Calculated properties

chlorine-assisted abstraction H$_2$O* + Cl* → HCl* + OH* on Mo(110) precovered with 8.9 Cl per nm² (1.12 nm² cell) was studied in RPBE//rev-vdW-DF2 (remark: not checked against measurements; the layer rearranges into a higher form than its reference, and a lower one may exist), where its surface reaction energy ΔE, each adsorbate in its own cell equals -0.27 eV.